Simulation summary

Q: What does r²SCAN give for the (100) surface of Sr2Ga2O5 in Pbca (remark: perhaps lowered by a distortion)?
A: The surface formation energy is 1.1 J/m².

Task: estimate the r2SCAN+U result for GdNi2O5 in Pbam.
Answer: mean atomic volume 11 Å³/atom

Task: estimate the DD-r2SCANH with spin-orbit coupling result for As2S2Se in Pmn2_1, orthorhombic.
Answer: calculated band gap 3.0 eV
In experiments on As2S2Se (amorphous), the optical gap is 1.79 eV (298 K, glass; edge at 15% transmission, 0.178 cm thick (absorption about 8 cm-1), optical transmission).

Q: What does r²SCAN give for CHfPTa in R3m, rhombohedral?
A: The net spin moment is 0.0 μ_B/atom.

Task: estimate the GGA-PBEsol result for La7Mg2N8 in P-3m1, trigonal.
Answer: bulk modulus B 125 GPa

Task: estimate the r²SCAN result for InNaSb4 in Pnma, orthorhombic (temperature: 300).
Answer: phonon thermal conductivity along the c axis at 300 K from r2SCAN Boltzmann transport calculations 0.30 W/m·K

Task: estimate the r2SCAN's bands fitted to HSE06's (with spin-orbit coupling) result for BaSe3 in P-42_1m, tetragonal (temperature: 600, bands: hse06, carriers: electrons, doping: 19).
Answer: input bandgap (HSE06+SOC) 1.85 eV

Q: What does Boltzmann equation in r2SCAN+U give for OV in P6_3/mmc, hexagonal (temperature: 300) (remark: without scattering by spins)?
A: The r2SCAN+U direction-averaged lattice thermal conductivity κ_L at 300 K is 57.4 W/m·K, the smallest principal value of the lattice thermal conductivity tensor at 300 K from the Boltzmann transport equation with r²SCAN+U is 55.74 W/m·K and the r2SCAN+U Boltzmann-transport phonon thermal conductivity anisotropy factor (highest/lowest direction) at T = 300 K is 1.09.

Task: estimate the HSE result for GeN2Zn in I-42d, tetragonal (temperature: 300).
Answer: HSE06 κ_ph(300 K) along the crystallographic c axis from the Peierls–Boltzmann equation 70.48 W/m·K and increase in lattice thermal conductivity on isotopic purification at 300 K (HSE06) 9.6 %

Q: What does r²SCAN give for Al2BiLaS6 in Pmn2_1, orthorhombic?
A: The ΔE_f is -1.3 eV/atom.

Q: What does Boltzmann equation in PET-MAD, on a structure that the potential relaxed and DFT didn't give for AsCuS in Pnma, orthorhombic (temperature: 300)?
A: The MLIP-BTE fraction of phonon thermal conductivity arising from intermode tunneling at 300 K is 1.61 %, the MLIP-BTE ratio of four-phonon to total scattering for heat-conducting modes at T = 300 K is 14.8 %, the mean free path above which phonons carry half of the heat at 300 K (Boltzmann transport, machine-learned potential) is 109.8 nm, the κ_L along a at 300 K (MLIP, BTE) is 6.00 W/m·K, the lattice thermal conductivity along the b axis at 300 K from the Boltzmann transport equation with a machine-learning potential is 9.22 W/m·K and the κ_ph ∥ c (300 K, BTE, ML potential) is 7.16 W/m·K.

Task: estimate the r2SCAN+U result for BaCu14O8 in F222, orthorhombic.
Answer: net spin moment 0.0 μ_B/atom

Task: estimate the r²SCAN result for a (111)-oriented surface of LaPt in Cmcm, orthorhombic.
Answer: surface formation energy 0.9 J/m²

Q: What does Eliashberg theory (on r2SCAN's linear response, with PBEsol's spin-orbit correction) give for Ta2WC3 in P63/mmc (spin-orbit: if heavy)?
A: The ξ_clean (r²SCAN, incl. spin-orbit coupling correction, if any) is 98 nm, the relative spread of the superconducting gap over the Fermi surface (r2SCAN, with any SOC correction) is 52 % and the r2SCAN λ⟨ω²⟩ with spin-orbit correction where applied is 926 meV².

Task: estimate the GGA-PBEsol result for O5Sc4 in I4/m, tetragonal.
Answer: bulk modulus B 171 GPa

Q: What does r²SCAN give for Co4FeNi in P4/mmm, tetragonal?
A: The ΔE_f is 0.0 eV/atom.